Simulation summary

We ran r²SCAN+rVV10 on Cs₈PdI₆ in P4/mmm and found that its formation enthalpy is -1.40 eV per atom.
When Ta₃SiN in Cmcm is calculated with r²SCAN, the magnetic moment per atom is 0.00 Bohr magnetons per atom.
When LiNiAlBr₆ in C2 is calculated with HSE06, the theoretical electronic band gap is 3.72 eV.
When Mg₈NiRh₁₂CuAs₁₂ in Pm3̄m is calculated with r²SCAN, the formation enthalpy is -0.63 eV per atom.
We ran r²SCAN on a neutral missing Se atom in Ba₄As₂Se in Cc and found that its change in total cell magnetization due to one vacancy is 0.00 Bohr magnetons.
When the (001) surface of V8GeSi9As6 in P4mm is calculated with RPBE (remark: on the GeSiAs2 side of (001), next to Si and V), the dissociative chemisorption energy of H₂ with fragments on neighbouring sites at the RPBE level is 0.73 eV.
We ran r²SCAN on NdSbO₄ (010) in C2/c (remark: with the H2O split) and found that its adsorption energy of H₂O at a cation site is -1.21 eV and its cation-site adsorption energy of H₂O relative to that of NH₃ is -0.05 eV.
When GeMoO₂(PO₄) in P2₁/c is calculated with r²SCAN+U+rVV10, the bulk elastic modulus is 91 GPa.
We ran r²SCAN on TlLa3Hf5Se3S10 in C2/m and found that its formation enthalpy is -1.93 eV per atom.
We ran r²SCAN on Pt₃Ag₂Au₃B in P6̄2m and found that its magnetic moment per atom is 0.00 Bohr magnetons per atom.
We ran r²SCAN on Ba₃TiO₅ in P4/ncc and found that its theoretical electronic band gap is 3.36 eV.
When Bi2Se3 in Pmmn is calculated with r²SCAN+rVV10 (remark: the magnetic order is undecided), the magnetic moment per atom is 0.03 Bohr magnetons per atom.
We ran r²SCAN+rVV10 on LiZnSnSbO₆ in R3 and found that its hole effective mass in the heaviest direction is 4.07 m0 and its separation ΔE between the top valence band and the next lower band at the hole band edge is 0.19 eV.
We ran r²SCAN on Nb₃IrAl₂ (0001) in P6/mmm and found that its work function φ is 3.61 eV.
When Y2O2Te in I4/mmm is calculated with HSE06, the theoretical electronic band gap is 1.67 eV.
We ran r²SCAN+rVV10 on LiBa₃BiTe₂ in Cmce and found that its crystallographic density Dx is 5.41 g/cm3, its energy relative to the most stable decomposition products is 53 meV/atom and its E_coh per atom is 3.85 eV per atom.